GaAuTi4C2 (P-6m2); HISS; near-Fermi-level density of states (DOS, window half-width ≈ 0.4 eV): 0.391 states/eV per atom
SrBa3 (Cmcm), (001) surface plane, 10.3-Å-thick slab; HSE12s; calculated E_gap: 0.00 eV